Simulation summary

MoWS4 (R3m, No. 160), neutral vacant tungsten site, 24-atom cell, from the pure elements by PBE+D3(BJ) => formation energy 6.41 eV
GeSi3C3Sn (P3m1, No. 156), (11-20) surface plane, 8.4 Å film by PBE => vacuum work function 4.66 eV